{"compound": "β-Si3N4(0001) surface with 6.0 NH2 and 6.0 NH groups per nm²", "system": "etch step (*N)2(*NH)Si(NH2) + HCl(g) → (*N)(*NH)SiCl(NH2) + *NH (HCl breaking the Si-N back bond (to *N)), surface area of 1.50 nm² per cell", "method": "r²SCAN+rVV10", "zero-point correction to the reaction energy (from the separated reactants to the product) [eV]": 0.14}
{"compound": "B4C", "space_group": "Cm", "system": "N on C's site, on the 2a site with 4 B neighbours at a mean 1.56 Å, with the pure elements as reservoirs", "method": "hybrid DFT (HSE06)", "remark": "not checked against measurements", "formation energy with Fermi level in mid gap [eV]": -0.28, "most stable charge with Fermi level in mid gap [e]": 1, "formation energy with Fermi level at valence band top (charge +1) [eV]": -2.18, "formation energy with Fermi level at valence band top (charge -1) [eV]": 3.09}
{"compound": "antipolar Pbca HfO2 (100) slab in vacuum (6 cation layers)", "system": "indexing cell: 10.0 × 5.2 × 5.0 Å, adsorbate: O (as peroxide), coverage per face: 1 O per 26 Å² cell", "method": "HSE06 on r²SCAN+rVV10 geometries", "remark": "not checked against measurements; the k-mesh can miss a band edge", "ionisation energy (mean of both faces) [eV]": 8.19, "electron affinity (mean of both faces) [eV]": 2.61, "computed band gap (counting any surface states) [eV]": 5.58}
{"compound": "α-quartz SiO2", "space_group": "P3_221", "system": "substitutional P on the O site (P_{O}), net magnetization 1 μB (q = +2), 2 μB (q = +1), metastable geometry for q = +1", "method": "hybrid DFT (HSE06)", "remark": "it has rearranged away from the named sites; such values missed their lab check", "relaxation energy (charge +2, from the geometry of charge +1) [eV]": 1.79, "relaxation energy (charge +1, from the geometry of charge +2) [eV]": 3.27}
{"compound": "clean (111) facet of Cu", "system": "bis(ethylcyclopentadienyl)ruthenium adsorbed on a full inhibitor layer of butylamine (bound by BuNH2 → C4H10N* + ½ H2; 6.1 per nm²), A = 1.48 nm² per cell", "method": "r²SCAN+rVV10", "remark": "not checked against measurements", "molecular adsorption energy (negative if bound) [eV]": -0.41}
{"compound": "cubic Y2O3", "space_group": "Ia-3", "system": "N in an interstitial position (N_{i})", "method": "DD-RSH-CAM", "remark": "a lower state may be missing; the guest may have taken a host atom's site; a further charge may be stable; this method missed its lab check", "lowest stable charge [e]": -3}
{"compound": "clean (0001) facet of Ru", "system": "reaction Ru(tmm)(CO)3 → Ru(tmm)(CO)2* + CO* (Ru(tmm)(CO)3 = tricarbonyl(trimethylenemethane)ruthenium) at a full inhibitor layer of benzenethiol (bound by PhSH → C6H5* + S* + ½ H2; 1.9 per nm²), less one molecule per cell,, 1.57 nm² supercell, gas pressure 10 Pa", "method": "transition-state theory on rev-vdW-DF2//r²SCAN+rVV10", "remark": "not checked against measurements; from a constrained structure, not a true saddle; with estimated vibrations", "Arrhenius activation energy of the reaction from the adsorbed state (250 °C) [eV]": 0.29, "log10 of the rate constant of the reaction from the adsorbed state in s⁻¹ (250 °C)": 10.3, "log10 of the reverse rate constant in s⁻¹ (250 °C)": 8.9, "log10 of the forward rate per site in s⁻¹, ignoring the reverse reaction (250 °C)": 4.2}
{"compound": "tetragonal (P42/nmc) HfO2 with Ge on 18.8% of the cation sites", "system": "stress-free, one quasi-random Hf26Ge6O64 cell", "method": "r²SCAN+rVV10", "remark": "the tetragonal cell is distorted, and is tetragonal only on average", "mean Bader charge of Ge [e]": 2.52, "mean Bader charge of Hf [e]": 2.73, "mean Bader charge of O [e]": -1.35}
{"compound": "wurtzite Al0.75Sc0.25N with 2.08% of the anions replaced by As", "system": "cell and ions relaxed to zero stress, single Al36Sc12N47As SQS cell", "method": "DFT (PBEsol)", "remark": "not checked against measurements", "lattice constant a [Å]": 3.247, "lattice constant c [Å]": 5.003}
{"compound": "180° polarization domain wall on the (110) plane of orthorhombic ZrO2 (space group No. 29, Pca2_1)", "system": "with the tetragonal pattern reversed and the polar layers in register", "method": "DFT (r2SCAN)", "remark": "not checked against measurements", "wall energy [mJ/m²]": 172.3, "barrier for the whole wall to move one step (with oxygen staying in its cation tetrahedron) [mJ/m²]": 514.3, "change in polarization across the wall (with oxygen staying in its cation tetrahedron) [μC/cm²]": 103.1}
{"compound": "bare (100)-oriented silicon surface with asymmetric dimers in a primitive (2×2) pattern", "system": "O atom (bonded to C, and to Si of the surface) of intact adsorbed EtCOOH, areal coverage of 0.85 per square nanometer", "method": "PBEsol ΔSCF on r²SCAN+rVV10 geometries", "remark": "not checked against measurements", "core-level O 1s binding-energy shift (relative to O bonded to C in gaseous EtCOOH) [eV]": -1.91}
{"compound": "diamond-cubic Ge", "space_group": "Fd-3m", "system": "P in an interstitial position (P_{i}), charge +1, defect conc. 1E20 cm-3, w/o free-carrier scattering", "method": "r²SCAN + T-matrix and Boltzmann transport", "remark": "this method missed its lab check on dopants that give free carriers", "reduction of the lattice thermal conductivity at 300 K [%]": 65, "added thermal resistivity at 300 K [m K/kW]": 31}
{"compound": "gas-phase reaction ZnCl(NEtMe) → ZnCl + NEtMe", "method": "a collision-limit estimate on r²SCAN-D4//PBE0-D3(BJ)", "remark": "not checked against measurements", "log10 of an upper bound on the high-pressure rate constant in s⁻¹ (200 °C)": -10.4, "log10 of an upper bound on the high-pressure rate constant in s⁻¹ (300 °C)": -5.3, "log10 of an upper bound on the high-pressure rate constant in s⁻¹ (400 °C)": -1.8}
{"compound": "gas-phase reaction WF3Cl3 → WF3Cl2 + Cl", "method": "a collision-limit estimate on r²SCAN-D4//PBE0-D3(BJ)", "remark": "not checked against measurements", "log10 of an upper bound on the high-pressure rate constant in s⁻¹ (200 °C)": -14.8, "log10 of an upper bound on the high-pressure rate constant in s⁻¹ (300 °C)": -9.2, "log10 of an upper bound on the high-pressure rate constant in s⁻¹ (400 °C)": -5.2}
{"compound": "an O vacancy holding one H in amorphous In-Ga oxide (In:Ga = 1:5)", "system": "charge 0, with H bonded to Ga at 1.58 Å, and 2.60 Å from the nearest O", "method": "DFT (r2SCAN)", "remark": "a learned potential made the glass", "Bader charge of H [e]": -0.42}
{"compound": "electron-attachment-induced cleavage of vapor-phase WF5(SH) into neutral WF4(SH) and the atomic fluorine anion", "method": "B2GP-PLYP-D3(BJ)//ωB97X-D3(BJ)", "remark": "not checked against measurements", "thermochemical threshold energy at 0 K [eV]": 0.86}
{"compound": "amorphous phase of In-Ga-Zn-O with 2:1:2 cation stoichiometry", "system": "O atom (neighbours Ga at 1.80 Å (which has 4 O), Zn at 1.91 Å (4 O), Zn at 1.94 Å (4 O); 3.54 Å from the defect) at an O vacancy (charge +2; the missing O was bonded to 1 In and 3 Zn; nearest metals Zn at 1.8 Å, Zn at 2.7 Å, In at 3.1 Å, Zn at 3.5 Å and Ga at 3.6 Å)", "method": "LAK ΔSCF on r²SCAN geometries", "remark": "not checked against measurements; a learned potential made the glass; includes a lasting rearrangement of the glass; without the cell's charged background, about 0.2 eV higher per unit of positive charge", "core-level O 1s binding-energy shift (relative to its element's mean in the defect-free film) [eV]": -0.09}
{"compound": "Si2Cl6(ads) on a-InGaZnO4, OH site density 6.9 /nm²", "system": "molecularly adsorbed at 0.86 per nm²", "method": "r²SCAN+rVV10", "remark": "one small patch, and a learned potential made the glass; the surface is metastable, as it has a lower form; at best metastable, as a reacted form is lower in r2SCAN+rVV10; a bond of the surface opens", "net Bader charge on the adsorbate [e]": 0.14, "vacuum level shift on adsorption [eV]": 0.67}
{"compound": "single oxygen vacancy with an added SH unit near the amorphous Al2O3/amorphous InGaZnO4 heterointerface", "system": "0.6 Å from interface 1 on the amorphous Al2O3 side", "method": "hybrid DFT (HSE06)", "remark": "one site in one model; the passivant doesn't stay bonded at the defect; includes a wider rearrangement of the stack; an unsure charge correction; this method missed its lab check", "transition level above valence band of amorphous InGaZnO4 (+4/+3) [eV]": 1.18}
{"compound": "decomposition of SiCl2I2* into SiCl2I* and I* over the Mo/Si-terminated (110) facet of MoSi2 in its tetragonal phase", "method": "harmonic transition-state theory on RPBE//rev-vdW-DF2", "remark": "the barrier may be too low, as DFT didn't follow the whole path", "log10 of the forward rate constant in s⁻¹ (200 °C)": 9.7, "log10 of the forward rate constant in s⁻¹ (300 °C)": 10.2, "log10 of the forward rate constant in s⁻¹ (400 °C)": 10.5, "log10 of the backward rate constant in s⁻¹ (300 °C, per site at unit coverages)": 4.4, "log10 of the reaction probability per collision from the gas (300 °C)": 0.0}
{"compound": "SiCl3 + H⁺ + 2e⁻ channel in the electron ionization of gas-phase SiHCl3", "method": "PBE0-D3(BJ)//ωB97X-D3(BJ)", "remark": "not checked against measurements", "thermochemical threshold energy at 0 K [eV]": 17.32}
{"compound": "gas-phase dissociative electron attachment e⁻ + Ni(CO)(PMe3) → Ni(CO)⁻ + PMe3", "method": "PBE0-D3(BJ)//ωB97X-D3(BJ)", "remark": "not checked against measurements", "thermochemical threshold energy at 0 K [eV]": 1.35}
{"compound": "gas-phase dissociation CF3C≡CH⁻ → CF2CCH + F⁻", "system": "parent molecule: 3,3,3-trifluoropropyne", "method": "ωB97M-V//ωB97X-D3(BJ)", "remark": "not checked against measurements; the ion is at best metastable", "dissociation energy at 0 K [eV]": 1.50}
{"compound": "a-Al2O3 with an OH site density of 7.2 sites/nm²", "system": "reaction [C4H12NSi]* + Mo(MeCp)(CO)2(NO) → [C4H12NSi]Mo(MeCp)(CO)(NO)* + CO (Mo(MeCp)(CO)2(NO) = dicarbonyl(methylcyclopentadienyl)(nitrosyl)molybdenum) at a full inhibitor layer of bis(dimethylamino)dimethylsilane (bound by SiMe2(NMe2)2 + H* → SiC4H12N* + C2H7N; 1.8 per nm²), A = 1.11 nm² per cell", "method": "rev-vdW-DF2//r²SCAN+rVV10", "remark": "not checked against measurements; an unconfirmed saddle; one patch of a glass that a learned potential made; the slab has a lower form", "transition-state energy (relative to the separated reactants) [eV]": 1.43, "activation barrier (from the adsorbed state) [eV]": 1.96}
{"compound": "an isolated pair of neutral Ar and As atoms", "system": "lowest electronic state found", "method": "scalar-relativistic r²SCAN", "highest occupied orbital energy (0.5 Å apart) [eV]": -3.33, "highest occupied orbital energy (0.6 Å apart) [eV]": -3.52, "highest occupied orbital energy (0.7 Å apart) [eV]": -3.19, "highest occupied orbital energy (0.8 Å apart) [eV]": -2.54, "highest occupied orbital energy (0.9 Å apart) [eV]": -2.94, "highest occupied orbital energy (1 Å apart) [eV]": -3.01}
{"compound": "TiN/Al0.67Sc0.33N/TiN stack in short circuit ((0001)-oriented wurtzite film, Ti-terminated (111) electrodes)", "system": "8 cation planes thick, ordered alloy with zigzag chains of the rarer cation, rock-salt TiN strained to fit the film, single domain, with 1/3 N added for each outermost cation at its top interface, polarized toward the top interface", "method": "PBEsol with a finer k-mesh on r²SCAN+rVV10 geometries", "remark": "the same calculation in HSE06 missed its lab check; the electrode is strained by up to 5.6%", "electron barrier (interface that the polarization points away from) [eV]": 0.48, "electron barrier (interface that the polarization points toward) [eV]": 1.35, "hole barrier (interface that the polarization points away from) [eV]": 2.40, "hole barrier (interface that the polarization points toward) [eV]": 1.53}
{"compound": "dissociation of adsorbed AlF2I into adsorbed AlFI and F on the Al/Ir-terminated IrAl(110) surface", "method": "rev-vdW-DF2", "remark": "this method puts whole depositions too far uphill; a pose with a barely broken bond is lower", "reaction energy (each species adsorbed separately) [eV]": 0.95}
{"compound": "NH3(ads) → NH2(ads) + H(ads) on Mo(110) at a N(CH3)2 precoverage of 4.5 nm⁻²", "system": "in-plane cell area 1.12 nm²", "method": "harmonic transition-state theory on RPBE//rev-vdW-DF2", "remark": "the layer rearranges into a higher form than its reference, and a lower one may exist; the barrier may be too high, as the path starts above the reactants' lowest state", "log10 of the backward rate constant in s⁻¹ (300 °C, per site at unit coverages)": -1.3}
{"compound": "capture of a free electron by vapor-phase LaI2(OH) with dissociation to LaI2⁻ + OH", "method": "r²SCAN-D4//ωB97X-D3(BJ)", "remark": "not checked against measurements", "thermochemical threshold energy at 0 K [eV]": 3.95}
{"compound": "gas-phase dissociation CoCl2(OMe2) → CoCl(OMe2) + Cl", "method": "ωB97M-V//ωB97X-D3(BJ)", "remark": "not checked against measurements", "bond dissociation energy at 0 K [eV]": 3.79}
{"compound": "bare TiN(100)", "system": "reaction [C4H7O]* + HfCl4 → Cl* + [C4H7O]HfCl3* at a full inhibitor layer of butanal (bound by butanal → C4H7O* + ½ H2; 5.6 per nm²), less one molecule per cell,, 1.78 nm² cell, gas at 10 Pa", "method": "transition-state theory on rev-vdW-DF2//r²SCAN+rVV10", "remark": "not checked against measurements; from a constrained structure, not a true saddle; in the adsorbed product the ligand only bridges to the surface; the rate leaves out the wait in a deeper state, so may be far too fast; the top may be a constrained point on the way into the layer; with estimated vibrations", "log10 of the net rate per site in s⁻¹, ignoring competing reactions (150 °C)": -1.2, "log10 of the net rate per site in s⁻¹, ignoring competing reactions (250 °C)": -1.1, "log10 of the net rate per site in s⁻¹, ignoring competing reactions (350 °C)": -1.3}
{"compound": "the gas-phase insertion Al(CH3CH(CH3)O)(CH3)2 + SiH2 → Al(CH3CH(CH3)O)(SiH2CH3)(CH3)", "method": "PBE0-D3(BJ)//ωB97X-D3(BJ)", "reaction enthalpy at 298 K [kJ/mol]": -241.1}